DFT results

r2SCAN+rVV10 predicts that MoO2Cl2 adsorbed on a full inhibitor layer of benzotriazole (bound by benzotriazole → C6H5N3*; 2.0 per nm²), less one molecule per cell, on bare Mo(110) surface (supercell area of 1.54 nm²) has a shortest O–Mo distance between the molecule and the surface (O in the molecule, Mo in the surface) of 2.10 angstrom, a smallest adsorbate–substrate Mo–Mo separation of 2.63 angstrom, a z(Mo, precursor) − z(top heavy atom, undisturbed layer) of -0.2 angstrom and an adsorbate net charge from Bader analysis of -1.85 e.